Simulation summary

r2SCAN with HSE06 band edges run on tetragonal AgCuCdSiSe4 (space group No. 82), Mg substituting for Cu (Mg_Cu) finished: transition level ε(+/0) measured from the VBM = 1.36 eV, donor ionization energy (+/0) = 0.01 eV
r2SCAN+rVV10 run on UTe4Br5 (space group P-1), (011) surface, ending in Te over Te, Te (out of Te2Br), Te, Te, TeBr (out of Te2Br), TeBr, Te and 2 Br finished: isotropic surface stress f (tensile positive) = 0.1 N/m
r2SCAN+rVV10 run on cubic antiperovskite K3OI, self-trapped hole (STH) finished: polaron binding energy = 0.29 eV, height of the level above the top of the valence band = 0.90 eV, lattice deformation energy = 0.61 eV
r2SCAN+rVV10 with HSE06 band edges run on monoclinic As2SeS2 (space group No. 14), Ge substituting for As (Ge_As), crystallographic site 4e, x/a = 0.29, y/b = 0.67, z/c = 0.98 finished: transition level ε(+/0) measured from the VBM = 0.34 eV, donor ionization energy (+/0) = 1.45 eV, acceptor ionization energy (0/-) = 0.73 eV, transition level ε(0/-) measured down from the CBM = 1.07 eV
r2SCAN+rVV10 with HSE06 band edges run on C11H13ClN2O2 (space group P21), O vacancy, site 2a at 0.41 0.95 0.15 finished: no-phonon line energy for hole trapping by the defect in charge state -1 = 3.89 eV, reorganization energy for hole capture by the q = -1 defect = 0.68 eV, mean phonon energy ħω for hole capture at q = -1 = 132 meV, classical hole capture barrier (q = -1) = 3.82 eV, luminescence peak if a centre of charge -1 captures a hole radiatively = 3.22 eV, emission FWHM at room temperature for hole capture in charge state -1 = 0.71 eV
HSE06 run on Tl4LaF7 (space group C2/m) finished: calculated band gap energy E_g of the free-standing monolayer = 4.68 eV
r2SCAN+rVV10 run on As2S2.25O0.75 (space group P21/c), random alloy (remark: The cell didn't keep the structure that is given, since its atoms lie 0.36 Å (rms) from their sites, so its values are those of a distorted form) finished: mean atomic volume = 24.0 A^3/atom
HSE06 run on rutile stannic oxide (space group No. 136), In–F complex (In_Sn–F_O) finished: M_tot (q = +1) = 1 μB, M_tot (q = 0) = 0 μB
r2SCAN run on trigonal IrSn4 (space group No. 152), Pd in dilute solid solution (remark: it replaces Ir) finished: enthalpy of solution at saturation = 0.32 eV, solute misfit volume = 3.4 Å³ per solute atom
HSE06 run on cubic Mg3ZnO4 (space group No. 215), native O interstitial (O_i) finished: transition level ε(+/0) measured from the VBM = 0.37 eV, donor ionization energy (+/0) = 4.08 eV, transition level ε(0/2-) measured from the VBM = 3.88 eV, transition level ε(0/2-) measured down from the CBM = 0.58 eV
r2SCAN run on (110) orthorhombic MnFe3Al2 surface (space group No. 65), outermost layer a half-occupied layer of Fe, subsurface Al, Fe and Mn finished: WF = 4.25 eV
r2SCAN run on (100) tetragonal Sr2ZrTiO6 surface (space group No. 87), outermost layer O, subsurface O and Sr2ZrTiO2 finished: isotropic surface stress f (tensile positive) = 0.3 N/m